DFT results

YSc<sub>2</sub>In<sub>2</sub>N<sub>5</sub> (R-3m, #166) (+1% isotropic strain within the (11-20) plane) was studied in MACE-MPA-0 (machine-learned potential), where its V/N equals 12.9 A^3/atom.